Crystal	Symmetry	Case	Theory	Remark	Result
monoclinic ZrS3	P21/m	biaxially strained by -1.2% in the (001) plane	LDA	-	energy relative to the unstrained structure 2.847 meV per atom; average in-plane normal stress (+ tensile, − compressive) -2.003 GPa
orthorhombic ordered Ge0.125Si0.875	Pmm2	+1% uniaxial deformation along [001]	PBEsol on HSE06 bands + spin-orbit coupling	doubtful	one-third of the trace of the electron mobility tensor at 300 K 710.6 cm²/Vs; electron mobility parallel to the applied stress at 300 K 1095 cm²/Vs; average electron mobility perpendicular to the stress at 300 K 518.3 cm²/Vs; directionally averaged hole mobility at 300 K 1242 cm²/Vs; hole mobility along the stress direction at 300 K 1199 cm²/Vs; average hole mobility perpendicular to the stress at 300 K 1263 cm²/Vs